Simulation summary

At the r²SCAN level, the Co2BiO6(11-20) surface (P-31m, no. 162) (4.9 Å thick) shows a ⟨dNN⟩ of 1.794 angstrom, a height difference between the highest and lowest nuclei in the film of 4.326 angstrom and a minimum nearest-neighbour distance of 1.712 angstrom.
According to r²SCAN, Ti5C2N3 (Immm) has a bulk modulus K of 283 GPa.
At the BLYP level, Ta4Mo2Zn3Ga (Amm2, no. 38) (remark: doubtful: it includes the strain energy of another functional's geometry) shows a mixing energy relative to Ta2MoGa2 and Ta2MoZn2 in the P4/mbm structure of -21.30 meV per atom.
According to GGA-PBEsol, the (100) surface of RhAg2F8 (C2/m) (9.6 Å film) has a work function of 7.18 eV.
At the r²SCAN level, BaCoGa2 (P2_1/m, no. 11) shows a density of electronic states g(E) within roughly 0.4 eV on either side of the Fermi level of 0.743 states/eV per atom.
At the PBEsol+DMFT level, HfFe5 (F-43m, no. 216) shows a maximum long-time d-shell magnetic moment in the paramagnetic phase of 2.330 μ_B and a largest instantaneous d-shell magnetic moment of 2.653 μ_B.
At the HISS level, a Mo-on-Ge substitution in clinoenstatite-type MgGeO3 (1 out of 8) (remark: doubtful: the result may have an error that comes from the set-up or the analysis) shows a highest spin magnetic moment among all atomic sites of 1.071 μ_B.
According to HSE06, neutral H at an interstitial site in Sc4BiSe3 (Pmmm, no. 47) (simulation box of 32 atoms) has a density of electronic states g(E) within roughly 0.4 eV on either side of the Fermi level of 0.454 states/eV per atom.
According to BEEF-vdW, a neutral Ti-on-Zn antisite in TiPtNiZn (I-4m2) (32-atom cell, from the pure elements) (remark: doubtful: it includes the strain energy of another functional's geometry) has a formation enthalpy of 0.40 eV.
At the HSE06 level, a neutral Y vacancy (next to 3 As and 3 S) in Y6As2PS3 (P-1) (36-atom cell) shows a density of electronic states g(E) within roughly 0.4 eV on either side of the Fermi level of 0.232 states/eV per atom.
According to WC, a Sb-on-Si substitution (6-fold site) in Fe3Al2Si3 (P-1, no. 2) (1 out of 12) (remark: doubtful: it includes the strain energy of another functional's geometry) has a substitution energy of 1.98 eV.
At the r2SCAN+D3(BJ) level, HgZnSTe (P2) shows a unit cell dimension a of 7.259 angstrom, a unit cell dimension b of 4.209 angstrom and a c lattice constant of 9.553 angstrom.